Calculated properties

At the DFT (PBE) level, Ga₃Al₂N₅ (space group Imm2) shows an effective mass of electrons of 0.23 m_0.